1. the gas-phase abstraction SiH(CH3)3 + CF3 → Si(CH3)3 + CHF3: r2SCAN-D4//ωB97X-D3(BJ) (remark: the same calculation in ωB97M-V missed its lab check on activation energies) ΔH‡ (298 K, doublet path, vs. separated reactants) 2.8 kJ mol⁻¹
2. amorphous In-Ga-Zn oxide (In:Ga:Zn = 10:1:1), O atom (bonded to 3 In and 1 Zn; 2.99 Å from the defect) at interstitial H (charge -1; as a hydroxyl; nearest metals In at 2.6 Å, In at 2.6 Å, In at 2.8 Å, In at 2.9 Å and Zn at 2.9 Å): HSE06 on r2SCAN geometries (remark: such values missed their lab check; a learned potential made the glass; metals trap two of the electrons, and in HSE06 such forms are almost never as stable as charge +1; includes a lasting rearrangement of the glass) nuclear quadrupole coupling constant C_Q of ¹⁷O -2.72 MHz
3. reaction Mo((CH3)3CN)2Cl2* + O* → Mo(CH3C(CH2)(CH3)N)((CH3)3CN)Cl2* + OH* on Mo(110) precovered with 9.1 O per nm², 1.75 nm² cell: optB88-vdW//rev-vdW-DF2 (remark: the same calculation in rev-vdW-DF2 missed its lab check on clean surfaces' barriers; the clean surface's cell may differ in width) ΔΔE_TS (covered − clean, each vs. gas phase) 2.28 eV
4. vapor-phase ligand metathesis of GaF₃ with GeH₄ giving GaHF₂ and GeH₃F: r2SCAN-D4//ωB97X-D3(BJ) (remark: not checked against measurements) ΔrH(298 K) 0.9 kJ mol⁻¹
5. bixbyite Y₂O₃, N_{O}–V_{Y} pair, charge +1, C1 symmetry, local vibrational mode: the 3rd highest of 3 found about its light atoms: PBEsol at r2SCAN's lattice (remark: its lab check passed, but had no case like this; the defect has a further local mode, which wasn't calculated; may lie within the host's longitudinal optical band) vibrational frequency in the harmonic approximation 627 cm⁻¹
6. gaseous TaOBr2, name: dibromooxotantalum: G0W0@ωB97X-D3(BJ)//ωB97X-D3(BJ) (remark: not checked against measurements) ionization energy of occupied level 1, counted from the highest, degenerate levels grouped 9.0 eV, ionization energy of occupied level 2, counted from the highest, degenerate levels grouped 11.3 eV, ionization energy of occupied level 3, counted from the highest, degenerate levels grouped 11.6 eV, ionization energy of occupied level 4, counted from the highest, degenerate levels grouped 11.7 eV, ionization energy of occupied level 5, counted from the highest, degenerate levels grouped 11.9 eV, ionization energy of occupied level 6, counted from the highest, degenerate levels grouped 12.0 eV
7. zincblende CdTe, point defect Os_{Cd}, net spin 2 μB at charge 0 and 3 μB at charge -1: DD-r2SCAN (remark: the spin is unsure) generalized coordinate change ΔQ, charge states 0/-1 4.46 amu^½ Å, peak atomic displacement for the 0/-1 charge-state pair 0.15 Å
8. hydroxylated (001) face of monoclinic-phase HfO₂ bearing 7.6 bridging OH groups per square nanometer, Hf atom (in C2H6HfN; bonded to N, and to 4 O of the surface) of the adsorbed product of the step O-H* + (O)2Hf(NMe2)2* → (O)3Hf(NMe2)* + HNMe2 (earlier: Hf(NMe2)4 binds at O-H and loses NMe2 as HNMe2, then the grafted group loses NMe2 as HNMe2 to another O-H), coverage 0.95 per nm²: PBEsol ΔSCF on r2SCAN+rVV10 geometries (remark: not checked against measurements; the product may have lower forms; less sure for a transition metal in a compound) BE(Hf 4f7/2) − BE(Hf 4f7/2, Hf bonded to 4 N in gaseous Hf(NMe2)4) 0.22 eV
9. 4H-SiC (space group P6₃mc, no. 186), B_{C}–S_{C} pair, in its lowest form at each charge: DFT-r2SCAN (remark: not checked against measurements) defect relaxation volume for q = 0 15.2 Å3, rate of change of formation energy with (001) in-plane biaxial tensile strain at charge 0 -408 meV/%, strain sensitivity of the defect formation energy under [100] uniaxial tensile stress, signed minimum over orientations (q = 0) -167 meV/%, dE_f/dε for uniaxial stress ∥ [100] (ε > 0 in tension, q = 0, max. over orientations) -154 meV/%
10. F-covered Ir(100) at a coverage of 13.6 F atoms/nm², starting from the clean surface, 1.18 nm² cell: r2SCAN+rVV10 mean atoms-in-molecules (AIM) charge by Bader partitioning for added F with Ir coordination number 1 -0.47 e, d(F-Ir), mean for added F bonded to 1 Ir 1.872 Å
11. bare θ-TaN(0001), ending in Ta, Cl atom (bonded to 3 Ta of the surface; one of 3 alike) of reacted MoCl5 (split into Cl2Mo (on Ta) and 3 × Cl (on Ta)), coverage 1.12 per nm²: PBEsol ΔSCF on r2SCAN+rVV10 geometries (remark: its lab check passed, but had no case like this; the surface is metastable, as it has a lower form; other products may be lower) Cl 2p3/2 BE (vs. EF, one-point calibration to experiment) 200.24 eV
12. a-InGaZnO (In:Ga:Zn = 1:1:4), O atom (bonded to 4 Zn; 2.71 Å from the defect) at an O vacancy holding one H (charge -1; as H on metal; the missing O was bonded to 2 Ga and 2 Zn; nearest metals Zn at 1.3 Å, Ga at 1.9 Å, Ga at 2.4 Å, Zn at 2.5 Å and Zn at 2.9 Å): DFT-r2SCAN (remark: such values missed their lab check; a learned potential made the glass; metals trap two of the electrons, and in HSE06 such forms are almost never as stable as charge +1) nuclear quadrupole coupling constant C_Q of ¹⁷O 2.36 MHz, electric-field-gradient (EFG) asymmetry η 0.60